Computed values

crystal	case	method	remark	ZPE-uncorrected reaction energy (electronic energies only) [eV]	reaction free energy at 200 °C with each gas at 1 bar [eV]	reaction free energy at 300 °C with each gas at 1 bar [eV]	reaction free energy at 400 °C with each gas at 1 bar [eV]
reaction Ni(acac)2(g) + 6 (CH3)2NNH2(g) → Ni(s) + 3 C2H2(g) + 12 HCN(g) + 4 CO(g) + 22 H2(g)	acac: acetylacetonate	optB88-vdW//rev-vdW-DF2	this method missed its lab check, putting depositions too far uphill	29.93	1.08	-3.68	-8.50
reaction Cu(acac)2(g) → Cu(s) + 9/2 C(s) + 2 CO2(g) + 7/2 CH4(g)	acac: acetylacetonate	optB88-vdW//rev-vdW-DF2	this method missed its lab check, putting depositions too far uphill	-3.44	-6.40	-6.96	-7.50
the reaction MoO2Br2(g) + 3 SiCl4(g) + 8 H2(g) → MoSi2(s) + SiBr2(g) + 12 HCl(g) + 2 H2O(g)	-	rev-vdW-DF2	this method missed its lab check, putting depositions too far uphill	8.07	5.80	5.25	4.72
reaction Ir(CH2CHCHCH2)Cp(g) + CH3OH(g) → Ir(s) + 9/2 C2H2(g) + CO(g) + 3 H2(g)	-	rev-vdW-DF2	this method missed its lab check, putting depositions too far uphill	10.44	4.76	3.79	2.81
reaction 5 Ti(CH3CH(CH3)O)4(g) + 3 SiH3CH3(g) → Ti5Si3(s) + 20 CH3C(CH3)O(g) + 3/2 C2H4(g) + 16 H2(g)	-	rev-vdW-DF2	this method missed its lab check, putting depositions too far uphill	32.12	7.15	2.78	-1.61
deposition of solid Ru from RuF5 vapor and 5/6 equiv of gaseous Al(CH3)3 with 5/6 AlF3 and 5/2 CH3F as gaseous byproducts	-	optB88-vdW//rev-vdW-DF2	this method missed its lab check, putting depositions too far uphill	-6.24	-6.80	-6.94	-7.06
reaction 2 Ni(iPr-amd)2(g) + SiCl4(g) + 8 H2(g) → Ni2Si(s) + 4 CH3CH(CH3)NCHCH3(g) + 4 CH3CHCH2(g) + 4 HCl(g) + 4 NH3(g)	iPr-amd: N,N'-diisopropylacetamidinate	optB88-vdW//rev-vdW-DF2	this method missed its lab check, putting depositions too far uphill	1.42	-3.56	-4.69	-5.79
reaction Cu(hfac)2(g) + 3 (CH3)3CNH2(g) → Cu(s) + Hhfac(g) + 3 CH3C(CH2)CH3(g) + 3 HCN(g) + 2 CO(g) + 6 HF(g)	Hhfac: hexafluoroacetylacetone (enol), hfac: hexafluoroacetylacetonate	RPBE//rev-vdW-DF2	this method missed its lab check, putting depositions too far uphill	3.77	-5.60	-7.36	-9.11